formula & symmetry & case & theory & remark & average outward displacement of the defect's nearest neighbors [Å] & maximum host-atom displacement [Å] \\
\hline
Tl$_2$MnSiSe$_4$ & I$\bar{4}$2m, tetragonal & neutral antisite thallium on the silicon sublattice, 32-atom cell & r²SCAN & not the ground state & 0.360 & 0.389 \\
MgAg$_8$Sn$_2$ & P$\bar{1}$, triclinic & neutral silver vacancy (site 1 of 4), 33-atom cell & r²SCAN & - & -0.038 & 0.136 \\
FeNi14Si & P4/mmm & neutral Ni vacancy (site 4 of 5), 32-atom cell & r²SCAN & - & -0.036 & 0.061 \\
MgCdZnSe$_3$ & P3m1, trigonal & neutral antisite cadmium on the zinc sublattice (site 2 of 2), 48-atom cell & r²SCAN & - & 0.140 & 0.172 \\